Crystal; Symmetry; Case; Theory; Remark; Isotropic ³¹P hyperfine coupling a [MHz]; Axial ³¹P hyperfine coupling b (A∥ = a + 2b) [MHz]
zinc-blende InP; F-43m; vacancy of In, charge 0, spin 1/2, about Cs symmetry, nucleus: P with 3 P at 2.25 Å, part of the defect, 5.2 Å from the atom with the most spin; PBEsol on HSE06 geometries; "a lower, rearranged state exists; the state is in doubt; rough, as it's sensitive to the k-mesh; the isotropic part lacks core polarization; in a test radical the isotropic part was over 25% off the all-electron value"; 4.46; 0.74
low quartz (SiO2); -; P_O, charge 0, spin 1/2, about C1 symmetry, nucleus: P with 2 Si at 2.16 to 2.17 Å, part of the defect and with the most spin; r2SCAN on HSE06 geometries; the isotropic part lacks core polarization; 241; 278
zincblende GaP; -; H_i, charge 0, spin 1/2, about C3v symmetry, nucleus: P with 4 Ga at 2.36 Å, 5.96 Å from the atom with the most spin, mean of 3 alike; DD-PBE0 on HSE06 geometries; "this charge is never the stable one; the isotropic part lacks core polarization"; 28.9; 3.86
4H-SiC; -; P_Si–Va_C complex, 4H polytype, charge 0, spin 1/2, on the quasi-cubic site of C and the quasi-cubic site of Si, about Cs symmetry, nucleus: P with 3 C at 1.85 to 1.86 Å, part of the defect, 3.13 Å from the atom with the most spin; DD-PBE0 on HSE06 geometries; the isotropic part lacks core polarization; -21.0; -4.09
beta-Si3N4; P63/m, no. 176; B_Si–P_Si complex, charge -1, spin 1/2, about C1 symmetry, nucleus: P with 4 N at 1.67 to 1.79 Å, part of the defect and with the most spin; PBEsol on HSE06 geometries; "this charge is never the stable one; the isotropic part lacks core polarization; in a test radical the isotropic part was over 25% off the all-electron value"; 733; 102
zincblende SiGe; -; P_Si–H_i complex, an ordered alloy, charge +1, spin 1/2, about C3v symmetry, nucleus: P with 1 H at 1.50 Å and 3 Ge at 2.37 to 2.38 Å, part of the defect, 3.35 Å from the atom with the most spin; PBEsol on HSE06 geometries; "this charge is never the stable one; the isotropic part lacks core polarization; in a test radical the isotropic part was over 25% off the all-electron value"; 342; 55.2